DFT results

Q: What does r²SCAN give for RbNa2B3O6 (Cc)?
A: The static dielectric constant ε0 is 5.8.

Q: What does r²SCAN give for L12 PdCu3?
A: The total magnetic moment per atom is 0.00 μ_B/atom.

Task: estimate the r2SCAN+rVV10 result for Li11Si6As5Te22 (P1).
Answer: ρ 4.82 g/cm^3, energy above the lowest-energy combination of other phases 36 meV/atom and crystal binding energy relative to isolated atoms 3.11 eV/atom

Task: estimate the r2SCAN, of the electrons alone, at long wavelengths result for RbTaOCl4 (Pmn21).
Answer: optical birefringence 0.053 and index of refraction 1.835